When tetragonal Be2SiTe4 in I-42m, #121 is calculated with r2SCAN+rVV10, the shear modulus G is 14 GPa and the Young's modulus E is 34 GPa.
When orthorhombic ScCoAlSi in Cmc21, #36 is calculated with DFT (r2SCAN), the shear modulus G is 85 GPa and the Young's modulus E is 209 GPa.
When tetragonal NaLi3Ag2BiSb in P-4m2, #115 is calculated with DFT (r2SCAN), the shear modulus G is 22 GPa and the Young's modulus E is 57 GPa.
When tetragonal Ba2NbVO6 in I4/mmm, #139 is calculated with r2SCAN+U, the shear modulus G is 100 GPa and the Young's modulus E is 249 GPa.
We ran r2SCAN+rVV10 on cubic ordered ZnTe0.25Se0.75 in P-43m, #215 and found that its shear modulus G is 28 GPa and its Young's modulus E is 74 GPa.
We ran DFT (r2SCAN) on La5Ru4As4O6 in I4/mmm and found that its shear modulus G is 40 GPa and its Young's modulus E is 103 GPa.
When orthorhombic bismuth pyrotitanate (Bi2Ti2O7) in P212121, #19 is calculated with r2SCAN+rVV10, the shear modulus G is 59 GPa and the Young's modulus E is 154 GPa.
When orthorhombic Mn2Fe3Co3 in Pmmm, #47 is calculated with DFT (r2SCAN), the shear modulus G is 85 GPa and the Young's modulus E is 217 GPa.
When rhombohedral aluminum nitride (AlN) in R-3c, #167 is calculated with DFT (r2SCAN), the shear modulus G is 21 GPa and the Young's modulus E is 58 GPa. Measurements on AlN (P63mc) find a shear modulus of 130.8 GPa and a Young's modulus of 345 GPa (bulk value).
We ran r2SCAN+rVV10 on InSiSe3 in P-31m and found that its shear modulus G is 19 GPa and its Young's modulus E is 47 GPa.
We ran r2SCAN+rVV10 on kyawthuite (bismuth antimonate) and found that its shear modulus G is 70 GPa and its Young's modulus E is 173 GPa.
When tetragonal ThPbSb in P4/nmm, #129 is calculated with r2SCAN+rVV10, the shear modulus G is 33 GPa and the Young's modulus E is 86 GPa.